Calculated properties

| Formula | Space group | Case | measured | Theory | Remark | Result |
|---|---|---|---|---|---|---|
| triclinic TlGaSi7Te12 | No. 1 | - | - | DFT-HSE06 | - | E_f -0.17 eV per atom |
| AgCoPtO4 | Imma | - | - | DFT-r2SCAN | - | modulus of elasticity in shear 52 GPa; Young's modulus 141 GPa |
| ZrNb12N | I4/mmm | - | - | DFT-r2SCAN | - | magnetization M 0.00 Bohr magnetons per atom |
| monoclinic Sm4TaN5 | No. 12 | (31-2) facet | - | DFT-r2SCAN | - | surface energy σ 0.95 J/m2 |
| orthorhombic Re3H | No. 71 | - | - | r2SCAN, with independent particles | - | film extinction coefficient at 248 nm 3.26; real part of the film's complex refractive index at 248 nm 3.03 |
| monoclinic Cu2Ta4O11 | No. 15 | temperature: 300 | - | r2SCAN+U | - | κph ∥ c (300 K, BTE, r2SCAN with Hubbard U) 2.64 W/(m·K) |
| CuPt-ordered GaAlAs2 | - | (11-20) facet | - | DFT-r2SCAN | - | E_vac − E_VBM 5.39 eV |
| rhombohedral TaSi2N4 | No. 160 | - | - | DFT-r2SCAN | - | mean atomic volume 11.1 A^3/atom |
| monoclinic Ca(IO3)2 | No. 4 | - | Ca(IO3)2 (monoclinic, P21/c): formation enthalpy = -1008 kJ/mol | r2SCAN+rVV10 | - | E_f -1.16 eV per atom |
| Mn3FeS4 | P-3m1 | - | - | DFT-r2SCAN | - | magnetization M 0.12 Bohr magnetons per atom |
| hexagonal ThNb3O6 | No. 182 | - | - | DFT-r2SCAN | - | magnetization M 0.00 Bohr magnetons per atom |
| tetragonal Li2Ti3Pt2AuIn3 | No. 119 | (103) facet | - | DFT-r2SCAN | may be polar | surface energy σ 1.49 J/m2 |